Computed values

Be₂Sn₂P₃Bi (space group C2) by PBEsol+D3(BJ) (remark: doubtful: the gap is so narrow that the bands may be crossed or inverted) -> calculated smallest valence-to-conduction band gap at the same k-point 0.314 eV
ScAl4AgSe8 (space group R3m) by DFT-PBEsol -> arithmetic mean of the Voigt and Reuss shear moduli 23.51 GPa, Young's modulus (Voigt–Reuss–Hill average) 63.44 GPa, maximum zone-centre phonon frequency ω_max of the modelled cell 369.4 cm-1, formation energy referenced to the F4̄3m phases of Sc₅AgSe₈ and Al₅AgSe₈ 14.80 meV/atom, Voigt-Reuss-Hill Poisson ratio ν_VRH 0.349, polycrystalline longitudinal sound velocity 4.611 km s⁻¹
α-NaAlO2 (space group R-3m) by PBEsol+D3 -> V/N 9.3 A^3/atom
GaPd₅Zr (space group P4/mmm) by SevenNet-0 (machine-learned potential) -> frequency of the lowest Γ-point optical mode (negative values denote imaginary frequencies) 79.90 cm-1